Relaxed structures from a DFT study of the aqueous oxidation of the Si-Si bond of SiF-Si at a corner of a ten-atom cage cut from silicon and capped with H, as on a (111) face (a cluster model of silicon) by H2O2 with F⁻; 3 further explicit waters, its parts already together, multistep oxidation

They can include metastable forms and fragments. Learned potentials proposed many of the starting structures.

The reactants' complex (2 F, 23 H, 5 O and 10 Si atoms, charge -1, singlet), relaxed in B3LYP-D4 in a continuum of water:
40
pbc="F F F"
F 0.094 -3.152 -1.066
Si 0.178 -1.505 -1.286
Si 1.407 -0.578 0.486
Si 1.421 1.756 0.221
Si 2.585 2.218 -1.766
Si 1.465 1.245 -3.587
Si -0.709 2.12 -3.729
Si -1.88 1.658 -1.746
Si -0.717 2.7 0.005
Si -2.004 -0.68 -1.554
Si 1.352 -1.083 -3.28
O -1.856 -0.053 1.805
O -2.693 -1.003 2.501
F -1.099 -2.863 3.149
O 0.302 -4.408 1.58
O 0.409 -1.484 4.716
O -0.38 0.962 3.828
H 0.902 -1.004 1.811
H 2.811 -1.06 0.347
H 2.14 2.374 1.372
H 3.971 1.679 -1.685
H 2.673 3.69 -1.97
H 2.209 1.528 -4.848
H -0.636 3.593 -3.942
H -1.416 1.52 -4.895
H -3.26 2.215 -1.846
H -0.534 4.132 -0.369
H -1.474 2.662 1.281
H -2.509 -1.211 -2.852
H -2.924 -1.14 -0.486
H 2.723 -1.657 -3.194
H 0.647 -1.717 -4.428
H -1.359 0.385 2.548
H -2.06 -1.763 2.715
H -0.242 -3.801 2.151
H 0.224 -4.045 0.684
H 1.329 -1.659 4.469
H -0.142 -2.062 4.109
H -0.891 1.383 4.535
H -0.055 0.106 4.215

The products' complex (2 F, 23 H, 5 O and 10 Si atoms, charge -1, singlet), relaxed in B3LYP-D4 in a continuum of water:
40
pbc="F F F"
F -1.191 -3.138 0.731
Si -0.28 -2.078 -0.129
Si -1.201 -1.817 -2.278
Si -0.027 -0.014 -3.211
Si 2.267 -0.483 -3.323
Si 3.113 -1 -1.198
Si 2.859 0.812 0.281
Si 1.181 2.38 -0.23
Si -0.461 1.839 -1.828
Si 0.126 3.094 1.763
Si 1.946 -2.809 -0.27
O -0.246 -0.66 0.692
O 0.511 -0.847 3.459
F -2.36 0.47 1.468
O -2.217 -0.358 3.97
O -4.449 -0.163 -0.028
O -1.516 2.892 1.739
H -2.657 -1.505 -2.229
H -1.01 -3.073 -3.055
H -0.541 0.271 -4.583
H 2.507 -1.621 -4.255
H 2.985 0.706 -3.862
H 4.562 -1.337 -1.312
H 2.649 0.278 1.652
H 4.149 1.561 0.308
H 1.905 3.555 -0.805
H -1.768 1.612 -1.158
H -0.626 3.043 -2.693
H 0.348 4.55 1.958
H 0.729 2.378 2.923
H 2.016 -4.019 -1.134
H 2.491 -3.143 1.075
H -2.352 -0.068 3.032
H 0.442 -0.76 2.488
H -2.743 -1.165 4.063
H -3.654 0.073 0.511
H -4.087 -0.5 -0.861
H -0.419 -0.724 3.753
H -1.106 -0.197 0.954
H -1.871 1.966 1.621

An intermediate (2 F, 23 H, 5 O and 10 Si atoms, charge -1, singlet), relaxed in B3LYP-D4 in a continuum of water:
40
pbc="F F F"
F 1.323 0.074 -2.991
Si 0.053 0.076 -1.749
Si -0.894 -1.905 -2.628
Si -1.191 -3.6 -1.023
Si 0.742 -3.867 0.279
Si 1.193 -1.9 1.471
Si -0.649 -1.279 2.779
Si -2.474 -0.952 1.35
Si -2.973 -3.027 0.386
Si -1.915 0.596 -0.337
Si 1.646 -0.143 -0.021
O 0.252 2.302 -3.481
O -0.424 1.678 -2.306
F 2.732 3.876 -0.855
O 3.002 3.575 1.88
O 0.353 3.761 -0.704
O 0.245 3.332 1.969
H -2.242 -1.606 -3.199
H -0.091 -2.489 -3.743
H -1.487 -4.886 -1.723
H 1.905 -4.196 -0.594
H 0.558 -5.01 1.22
H 2.384 -2.119 2.346
H -0.32 -0.015 3.5
H -0.949 -2.314 3.81
H -3.648 -0.484 2.149
H -4.23 -2.943 -0.413
H -3.175 -4.075 1.427
H -3.156 0.698 -1.172
H -1.837 1.906 0.381
H 3.033 -0.337 -0.539
H 1.677 1.106 0.79
H 0.943 1.63 -3.672
H 0.009 2.99 -1.216
H 3.045 3.657 0.904
H 3.458 2.743 2.079
H 1.684 3.815 -0.825
H 0.19 3.563 0.258
H -0.001 2.414 2.158
H 1.229 3.357 2.056
